Computed values

Task: estimate the RPBE//rev-vdW-DF2 result for the dissociation of RhH(PF3)4* into RhH(PF3)3* and PF3* on the Rh(111) surface precovered with PF3 at 1.9 nm⁻² (in-plane cell area 1.57 nm²) (remark: the reactant is unbound in this method, so this means little; the top lies below the separated reactants or products).
Answer: forward barrier Ea,fwd, referenced to the adsorbed reactant -0.01 eV

Task: estimate the optB88-vdW//rev-vdW-DF2 result for the reaction Ir(C2H4)2(acac)* → Ir(CH3C(O)CC(CH3)O)(C2H4)2* + H* on Ir(111) precovered with 2.5 acac per nm² (1.61 nm² cell, acac: acetylacetonate) (remark: the same calculation in rev-vdW-DF2 missed its lab check on clean surfaces' barriers; the barrier may be far too high, as the path may not begin at the reactant's lowest pose).
Answer: forward barrier Ea,fwd, referenced to the adsorbed reactant 1.45 eV

Task: estimate the optB88-vdW//rev-vdW-DF2 result for the reaction N2* → 2 N* on Mo(321) precovered with 12.6 NH per nm² (1.11 nm² cell) (remark: the same calculation in rev-vdW-DF2 missed its lab check on clean surfaces' barriers; the barrier may be too high, as the path starts above the reactants' lowest state; the layer rearranges into a higher form than its reference, and a lower one may exist).
Answer: forward barrier Ea,fwd, referenced to the adsorbed reactant 0.91 eV, Ea of the reverse step, with the products adsorbed apart as the reference 2.82 eV and difference in gas-referenced transition-state energy between the covered and clean surfaces (covered − clean) 1.79 eV

Task: estimate the RPBE//rev-vdW-DF2 result for the reaction Ru(dmpd)2* → Ru(dmpd)* + dmpd* on Ru(0001) precovered with 7.5 O per nm² (1.59 nm² cell, dmpd: 2,4-dimethylpentadienyl) (remark: the barrier may be far too high, as the path may not begin at the reactant's lowest pose; DFT didn't follow the whole path; the saddle is mainly another motion than the bond's breaking; the reactant is unbound in this method, so this means little).
Answer: forward barrier Ea,fwd, referenced to the adsorbed reactant 2.01 eV